We ran r2SCAN+rVV10 on the reaction Ru(tmm)(CO)3 → Ru(tmm)(CO)2* + CO (Ru(tmm)(CO)3 = tricarbonyl(trimethylenemethane)ruthenium) on (110)-oriented silicon terminated with one hydrogen per topmost surface atom (surface cell area 1.25 nm²) and found that its Ru–C separation at the saddle point for the bond that breaks is 2.85 Å, its lower bound on the imaginary frequency of the transition state is 93 cm^-1 and its zero-point correction to the activation energy measured from the separated reactants is -0.06 eV.
When the reaction Ru(tmm)(CO)3 → Ru(tmm)(CO)2* + CO* (Ru(tmm)(CO)3 = tricarbonyl(trimethylenemethane)ruthenium) on bare WC(0001), ending in W (0.88 nm² cell) is calculated with r2SCAN+rVV10, the Ru–C separation at the saddle point for the bond that breaks is 2.65 Å and the lower bound on the imaginary frequency of the transition state is 53 cm^-1.
We ran r2SCAN+rVV10 on the reaction Ru(tmm)(CO)3 → Ru(tmm)(CO)2* + CO* (with further changes of bonds; Ru(tmm)(CO)3 = tricarbonyl(trimethylenemethane)ruthenium) on bare Si-Co-Si-terminated CoSi2(111) surface (surface cell area 1.10 nm²) and found that its Ru–C separation at the saddle point for the bond that breaks is 2.30 Å, its lower bound on the imaginary frequency of the transition state is 149 cm^-1 and its zero-point correction to the activation energy measured from the separated reactants is 0.02 eV.
We ran r2SCAN+rVV10 on the reaction RuCp2 → Ru(C5H5)* + C5H5* (RuCp2 = bis(cyclopentadienyl)ruthenium) on bare NiSi(010), in the setting Pnma, whose b is the shortest axis (1.13 nm² cell) (remark: a structure isn't fully relaxed; crowded by its periodic images; the slab has a lower form) and found that its Ru-C interatomic distance at the TS geometry (min. of 5 bonds broken in the reaction) is 2.98 Å, its longest of the 5 scissile Ru–C bond lengths in the TS geometry is 4.52 Å and its lower bound on the imaginary frequency of the transition state is 105 cm^-1.
We ran r2SCAN+rVV10 on the reaction Ru(tmm)(CO)3 → Ru(tmm)(CO)2* + CO* (and then CO leaves to the gas; Ru(tmm)(CO)3 = tricarbonyl(trimethylenemethane)ruthenium) on Cu(100) with 0.5 ML Cl in fourfold hollows, c(2×2) (surface cell area 1.01 nm²) and found that its Ru–C separation at the saddle point for the bond that breaks is 2.95 Å, its lower bound on the imaginary frequency of the transition state is 70 cm^-1 and its zero-point correction to the activation energy measured from the separated reactants is -0.02 eV.
When the reaction Ru(tmm)(CO)3 → Ru(tmm)(CO)2* + CO (Ru(tmm)(CO)3 = tricarbonyl(trimethylenemethane)ruthenium) on dimerized Ge(100)-(2×1) surface saturated with one H atom per dimer atom (surface cell area 1.28 nm²) is calculated with r2SCAN+rVV10, the Ru–C separation at the saddle point for the bond that breaks is 2.74 Å and the lower bound on the imaginary frequency of the transition state is 125 cm^-1.